## Pb2MgSnSe4 (space group P2/m, no. 10)
r²SCAN results
density: 6.779 g/cm³
average nearest-neighbor distance: 2.920 Å
unit-cell parameter a: 7.306 Å
b lattice parameter: 4.214 Å
c: 7.357 Å
lattice angle β of the conventional cell: 109.2 °

## Hf2NbC3 (space group P-3m1, no. 164), uniaxial [0001] strain of -0.8%
GGA-PBEsol results
remark: without LO-TO splitting
highest Γ-point phonon frequency: 653 cm⁻¹

## Ta3WCo2 (space group Fmm2, no. 42), biaxially strained by +0.75% in the (001) plane
r²SCAN results
density of states N(E) averaged over approximately EF ± 0.2 eV: 0.802 states/eV per atom
strain energy: 1.675 meV/atom
average in-plane stress (σxx + σyy)/2 (tensile > 0): 2.525 GPa

## ordered ZnS0.5Se0.5 (space group P-4m2, no. 115)
Stillinger-Weber (force field) results
remark: without LO-TO splitting
highest Γ-point phonon frequency: 452 cm⁻¹

## MgTiF6 (space group Fm-3m, no. 225)
SOGGA results
remark: doubtful
electron band mass: 5.64 m₀

## ordered Cd0.4Zn0.6 (space group P-3m1, no. 164)
r²SCAN results
density of states N(E) averaged over approximately EF ± 0.2 eV: 0.210 states/eV per atom

## InAl2N3 (space group Imm2), +2.4% biaxial strain in the (001) plane
r²SCAN results
lowest optical phonon frequency at Γ (imaginary shown as negative): 178.1 cm⁻¹
lattice thermal conductivity at room temperature, averaged over x, y and z: 72.98 W/m-K
direction-averaged lattice contribution to the thermal conductivity at room temperature with every element isotopically pure: 73.30 W/m-K

## In3Sc2Au2Zn (space group P-4m2)
r²SCAN+SOC results
remark: doubtful: it includes the strain energy of another functional's geometry
formation enthalpy: -0.5 eV atom⁻¹